First-principles data

## gas-phase formation of Rh(PH2)F5 and HF from RhF6 and PH3 by protonolysis
ωB97X-D3(BJ) results
bond length r(Rh–F) (reactant 1, reacting bond): 1.81 Å
Mayer bond order of the reacting Rh-F bond in the first reactant: 0.90
net charge on the Rh atom in reactant 1 by Hirshfeld partitioning: 1.05 e
H–P interatomic distance for the bond undergoing reaction in the second reactant: 1.42 Å
MBO of the reacting H–P bond in reactant 2: 0.98